First-principles data

When CaSrTe₂ (R-3m) is calculated with r2SCAN and r2SCAN+rVV10, the highest polar LO phonon frequency is 217 cm-1.
When MoW₃Te₄Se₄ (P3m1) is calculated with r2SCAN and r2SCAN+rVV10, the highest polar LO phonon frequency is 298 cm-1.
We ran r²SCAN on K₂U₃O₁₄Te₂ (P-1) and found that its highest polar LO phonon frequency is 907 cm-1.
We ran r²SCAN on TiAsO₄F (C2/c) and found that its highest polar LO phonon frequency is 990 cm-1.
We ran r2SCAN and r2SCAN+rVV10 on TaN₃H₉F₅ (P2₁/c) and found that its highest polar LO phonon frequency is 3534 cm-1.
When Bi2MgTe4 (R-3m) is calculated with r2SCAN and r2SCAN+rVV10, the highest polar LO phonon frequency is 238 cm-1.
We ran r2SCAN and r2SCAN+rVV10 on MoWS₄ (Cmm2) and found that its highest polar LO phonon frequency is 459 cm-1.
When RuFeBa₄O₈ (Cmmm) is calculated with r2SCAN+U and HSE06, the highest polar LO phonon frequency is 640 cm-1.